Within r2SCAN+D4, the (001) Nb2Te surface (C2/m) is found to have a surface energy σ of 0.17 J m-2.
Within r2SCAN+rVV10, Sr3Ga2As4 (C2/c) is found to have a modulus of rigidity (G) of 29 GPa and a Young's modulus of elasticity of 73 GPa.
Within r2SCAN meta-GGA, the neutral point defect V_{N} in Na3CaMnN3 (C2/m) (N-rich conditions) is found to have a ΔEf of 0.39 eV.
Within r2SCAN meta-GGA, Y2Bi2O7 (P2_1) is found to have a modulus of rigidity (G) of 51 GPa and a Young's modulus of elasticity of 132 GPa.
the (010) MgPt4Cu surface (Cmmm) was studied in r2SCAN meta-GGA (remark: on (010), nearest to Pt), where its CH4 dissociated-state energy with the fragments next to each other (r2SCAN meta-GGA) equals 0.18 eV.
the (013) DyMnOs surface (Imma) was studied in r2SCAN meta-GGA, where its surface energy σ equals 1.84 J m-2.
Within r2SCAN+U, MnCr8Hf7F48 (P-1) is found to have a formation energy of -3.47 eV atom⁻¹.
Within r2SCAN meta-GGA, Aurivillius-phase lead bismuth niobate (Cmc2_1) is found to have a STH level depth of 1.26 eV and a self-trapping energy of the hole polaron of 0.43 eV.
Within HSEsol, Cs16Ag7Nd8MgBr48 (Fm-3m) is found to have a crystal density of 4.52 g/cm^3 and an energy relative to competing phases of 58 meV per atom.
Within r2SCAN+rVV10, the (110) Hf2NbIn surface (Cmcm) is found to have a surface energy σ of 1.91 J m-2.
Within r2SCAN+rVV10, CoIn3 (P42/mnm) is found to have a particle elongation (Gibbs–Wulff construction) of 1, an equilibrium morphology flatness of 1.05, a fraction of the Wulff shape covered by the predominant {hkl} family of 43 %, a ⟨γ⟩_Wulff of 1.08 J m-2, a formation energy of a 5 nm nanoparticle of 0.154 eV atom⁻¹ and a sphericity of the equilibrium crystal shape of 0.95.
Within PET-MAD, Ta3Ru5B2 (P4/mbm) (temperature: 1600) is found to have a CTE anisotropy Δα (max − min over a, b and c) between 300 K and 1600 K, from MD using a universal MLIP of 10.1 ppm/K.
DyPdPb (P-62m) was studied in r2SCAN meta-GGA, where its crystal density equals 11.75 g/cm^3, its energy relative to competing phases equals -52 meV per atom and its D(EF) equals 0.29 per eV per atom.
Within r2SCAN+rVV10, TaTeS (P3m1) is found to have a crystal density of 8.15 g/cm^3, an energy relative to competing phases of 101 meV per atom, a cohesion energy of 5.39 eV atom⁻¹ and a D(EF) of 0.67 per eV per atom.
Within r2SCAN+rVV10, the (10-1) Sb3Te2Se2 surface (C2/m) is found to have an electron work function of 4.07 eV.
Within evGW0 from r2SCAN, CdIn2GeN4 (I-42m) is found to have an evGW0 direct band gap of 1.07 eV.
Within r2SCAN+rVV10, Bi2GeTe4 (R3m) is found to have a crystal density of 7.28 g/cm^3, an energy relative to competing phases of 33 meV per atom and a cohesion energy of 2.92 eV atom⁻¹. Measurements on Bi2GeTe4 (hexagonal, R-3m) find a density of 7.54 g/cm³.
Within r2SCAN meta-GGA, Li3MnO3 (P4_2/mnm) is found to have a crystal density of 2.98 g/cm^3, an energy relative to competing phases of 20 meV per atom and a cohesion energy of 4.44 eV atom⁻¹.
CuAu-type In0.5Ga0.5As (start: r²SCAN) was studied in GW (G0W0@r2SCAN), where its calculated band-gap energy equals 0.65 eV. Measurements on In0.5Ga0.5As (alloy) find a band gap of 0.8 eV (polycrystal, 100 K, direct, n = 5e16 to 2.5e18 cm-3, photoconductivity).
Within HSE06 hybrid DFT, BaLu2O4 (Pnma) is found to have a calculated smallest valence-to-conduction band separation at the same k-point of 4.69 eV.
ZrTeS (P2_1/m) was studied in r2SCAN+rVV10, where its bulk modulus equals 27 GPa.
Within r2SCAN meta-GGA, La2Pd3Cd (Pmc2_1) is found to have a crystal density of 8.71 g/cm^3, an energy relative to competing phases of 27 meV per atom, a cohesion energy of 4.31 eV atom⁻¹ and a D(EF) of 0.46 per eV per atom.
Within r2SCAN+rVV10, the (001) Er2RhGa3 surface (Cm) is found to have a surface energy σ of 1.48 J m-2.
BiSbS3 (Pnma) was studied in r2SCAN+rVV10, where its bulk modulus equals 31 GPa.